First-principles data

Task: estimate the HSE06 result for Nb$_{2}$Mn$_{3}$Sn [R$\bar{3}$m] (remark: doubtful).
Answer: wavenumber of the lowest-lying optical phonon at the Brillouin zone centre (negative if imaginary) -59.52 cm⁻¹

Task: estimate the PBEsol result for α-zinc pyrovanadate [C2/c] (+2% (001) biaxial strain).
Answer: wavenumber of the lowest-lying optical phonon at the Brillouin zone centre (negative if imaginary) 75.75 cm⁻¹, average ε$_{∞}$ 4.391 and orientationally averaged refractive index in the long-wavelength limit 2.095

Task: estimate the PET-MAD-S 1.6+D3(BJ) (machine-learned potential) result for ordered GaP$_{0.75}$Sb$_{0.25}$ [Amm2] (at the lattice parameters of In$_{4}$P$_{3}$Sb).
Answer: wavenumber of the lowest-lying optical phonon at the Brillouin zone centre (negative if imaginary) 66.95 cm⁻¹

Q: What does PBEsol give for Sc$_{3}$PtGa$_{2}$Al$_{3}$ [P$\bar{6}$2m]?
A: The wavenumber of the lowest-lying optical phonon at the Brillouin zone centre (negative if imaginary) is 115.6 cm⁻¹, the 300 K lattice-scattering resistivity in the basal plane is 37.26 uOhm cm, the phonon resistivity ρ$_{ph}$ parallel to c at room temperature is 20.82 uOhm cm, the electron-phonon coupling strength λ is 0.155 and the electronic mean free path at room temperature is 11.91 nm.

Q: What does PET-OMat-S (machine-learned potential) give for Sc$_{2}$SbSe [R$\bar{3}$m]?
A: The wavenumber of the lowest-lying optical phonon at the Brillouin zone centre (negative if imaginary) is 135.9 cm⁻¹.

Q: What does optPBE-vdW give for ordered Cd$_{0.25}$Hg$_{0.75}$Te [I$\bar{4}$2m] (strained +6.75% in shear between [001] and [110])?
A: The wavenumber of the lowest-lying optical phonon at the Brillouin zone centre (negative if imaginary) is 11.66 cm⁻¹.

Q: What does AM05 give for omega-phase titanium?
A: The wavenumber of the lowest-lying optical phonon at the Brillouin zone centre (negative if imaginary) is 138.9 cm⁻¹.

Task: estimate the PBEsol result for SnGe2O6 [Ima2].
Answer: wavenumber of the lowest-lying optical phonon at the Brillouin zone centre (negative if imaginary) -88.75 cm⁻¹, average ε$_{∞}$ 3.502 and orientationally averaged refractive index in the long-wavelength limit 1.871

Q: What does PET-OMat-S (machine-learned potential) give for HgZn3Se3Te [P3m1]?
A: The wavenumber of the lowest-lying optical phonon at the Brillouin zone centre (negative if imaginary) is 22.92 cm⁻¹.

Task: estimate the PBEsol result for Ag3TaSe4 [P-43m].
Answer: wavenumber of the lowest-lying optical phonon at the Brillouin zone centre (negative if imaginary) 41.72 cm⁻¹, average ε$_{∞}$ 5.759, κ$_{l}$,avg (300 K) 2.966 W m⁻¹ K⁻¹, mean phonon thermal conductivity κ$_{ph}$ at room temperature, excluding phonon-isotope scattering 2.986 W m⁻¹ K⁻¹, orientationally averaged refractive index in the long-wavelength limit 2.400 and double refraction (n$_{e}$ − n$_{o}$) 0.000

Q: What does r²SCAN give for CsZnP [P6$_{3}$/mmc]?
A: The wavenumber of the lowest-lying optical phonon at the Brillouin zone centre (negative if imaginary) is 42.24 cm⁻¹.

Q: What does HSE06 give for Ag$_{3}$InSb$_{2}$ [I4/mmm]?
A: The wavenumber of the lowest-lying optical phonon at the Brillouin zone centre (negative if imaginary) is -41.55 cm⁻¹.